First-principles data

compound; symmetry; method; cell volume per atom [Å³/atom]
ordered Mg0.2Zn0.8O; I-4m2; HSE06; 11.9